{"compound": "monoclinic ZrAs₂Se₅", "space_group": "C2", "method": "r2SCAN+rVV10", "formation enthalpy [eV atom⁻¹]": -0.62}
{"compound": "tetragonal Ni₂PtO₄", "space_group": "P4₁22", "method": "r2SCAN+U", "altermagnetic (AM) stabilisation energy ΔE = min(E_non-AM) − min(EAM) [meV per magnetic atom]": -12.1}
{"compound": "trigonal YPtTiTe₅", "space_group": "P3", "method": "r2SCAN+rVV10", "volumetric mass density [g/cc]": 7.06, "formation energy with respect to competing phases [meV/atom]": 107, "atomization energy per atom [eV atom⁻¹]": 4.36, "D(EF) [per eV per atom]": 0.35}
{"compound": "CoSc2ZrO6", "space_group": "I4/mmm", "method": "r2SCAN+U", "volumetric mass density [g/cc]": 3.58, "formation energy with respect to competing phases [meV/atom]": 341}
{"compound": "Cu2AgIn3", "space_group": "P-4m2", "method": "DFT-r2SCAN", "volumetric mass density [g/cc]": 8.56, "formation energy with respect to competing phases [meV/atom]": 42, "atomization energy per atom [eV atom⁻¹]": 3.00, "D(EF) [per eV per atom]": 0.26}
{"compound": "orthorhombic BiV₃O₆", "space_group": "P2₁2₁2₁", "method": "r2SCAN+U+rVV10", "volumetric mass density [g/cc]": 6.72, "formation energy with respect to competing phases [meV/atom]": 32}
{"compound": "orthorhombic TmCuO₃", "space_group": "Pnma", "method": "r2SCAN+U", "formation enthalpy [eV atom⁻¹]": -2.35}
{"compound": "AuCAs", "space_group": "P2/m", "method": "r2SCAN+rVV10", "formation enthalpy [eV atom⁻¹]": 0.04}
{"compound": "monoclinic Te₂S₄", "space_group": "C2/m", "system": "light: 520, lifetime: 1, gap: HSE06, bands: semilocal, shift: -0.15", "method": "HSE06, with r2SCAN's spin-orbit correction and a shift set by hand", "remark": "with an input set by hand", "computed cell absorber Eg [eV]": 1.93}
{"compound": "tetragonal Rh₆BeAl₅ (113)", "space_group": "P4/mmm", "method": "DFT-r2SCAN", "vacuum work function [eV]": 4.81}
{"compound": "Ta15CrC16", "space_group": "Im-3m", "method": "DFT-r2SCAN", "computed VBM–CBM gap [eV]": 0.00}
{"compound": "post-spinel NaRu₂O₄", "system": "double counting: following, bands: pbesol, kelvin: 600", "method": "PBEsol+DMFT at 600 K", "smaller of the magnetic-ion shares of the valence and conduction band edge states in DMFT, taken as 0 when no gap exists or a wide band sets it [%]": 0.00}
{"compound": "rhombohedral TiTaN₂", "space_group": "R-3m", "method": "DFT-r2SCAN", "formation enthalpy [eV atom⁻¹]": -1.49}
{"compound": "monoclinic Y₂IrSe₅", "space_group": "Cm", "system": "non-spin-polarized", "method": "r2SCAN+rVV10", "cell volume per atom [Å^3/atom]": 25.3}
{"compound": "monoclinic Bi₃GaTe₆", "space_group": "P2₁/c", "method": "r2SCAN+rVV10", "total magnetic moment per atom [μ_B/atom]": 0.00}
{"compound": "tetragonal SrIn₂Bi", "space_group": "P4/mmm", "method": "DFT-r2SCAN", "cell volume per atom [Å^3/atom]": 30.2}
{"compound": "monoclinic LuGaO", "space_group": "Pc", "method": "DFT-r2SCAN", "volumetric mass density [g/cc]": 9.06, "formation energy with respect to competing phases [meV/atom]": 73, "atomization energy per atom [eV atom⁻¹]": 5.63, "D(EF) [per eV per atom]": 0.13}
{"compound": "triclinic MoS₃", "space_group": "P-1", "method": "r2SCAN+rVV10", "volumetric mass density [g/cc]": 3.85, "formation energy with respect to competing phases [meV/atom]": 9, "atomization energy per atom [eV atom⁻¹]": 4.54}
{"compound": "rhombohedral Fe₆SeO₁₂", "space_group": "R-3", "method": "DFT-r2SCAN", "volumetric mass density [g/cc]": 5.35, "formation energy with respect to competing phases [meV/atom]": 83, "atomization energy per atom [eV atom⁻¹]": 4.78}
{"compound": "CsFeMoO5", "space_group": "P21", "method": "DFT-HSE06", "computed VBM–CBM gap [eV]": 4.13}
{"compound": "hexagonal SrCuO₂", "space_group": "P6/mmm", "method": "r2SCAN+U", "net magnetization after relaxing the spin orientations [T]": 0.00, "resultant moment per magnetic site with spin orientations relaxed [Bohr magnetons]": 0.00}
{"compound": "rhombohedral AlC", "space_group": "R-3m", "method": "r2SCAN+rVV10", "computed lowest direct bandgap [eV]": 0.87}
{"compound": "rutile-type CaCl₂", "method": "DFT-r2SCAN", "energy of the fluorite polymorph relative to this structure [meV/atom]": 44}
{"compound": "hexagonal BaAgBi", "space_group": "P6₃/mmc", "method": "r2SCAN+rVV10", "volumetric mass density [g/cc]": 7.69, "formation energy with respect to competing phases [meV/atom]": -53, "atomization energy per atom [eV atom⁻¹]": 3.44, "D(EF) [per eV per atom]": 0.00}